{"compound": "Ga4Al3As3Sb4", "space_group": "R3m", "system": "on the lattice of Ga4Al3P3Sb4", "method": "SCAN+rVV10", "calculated band-gap energy [eV]": 0.00}